Calculated properties

Formula	System	Functional	CBM depth below vacuum [eV]
GaTe	2D slab	LDA	3.6
Hf2TiS6	sheet, -0.5% biaxial strain in its plane	PBEsol	5.6